Calculated properties

We ran r²SCAN+rVV10 with HSE06 band edges on manganese substituting for silver in silver tetrachloroaurate (C2/c, No. 15) and found that its no. of unpaired e⁻ (charge +1) is 5 and its no. of unpaired e⁻ (charge 0) is 4.
When a neutral vacant iridium site in InIrY4 (F-43m, No. 216) (Ir-rich conditions) is calculated with DFT-r2SCAN, the unrelaxed E_form is 3.00 eV.